DFT results

* BaBiS2Br (space group I4mm): PBE+D3(BJ) average volume per atom 32 Å^3/atom
* PbZn2PSb (space group P4mm), at a pressure of 2 GPa: r2SCAN average volume per atom 24 Å^3/atom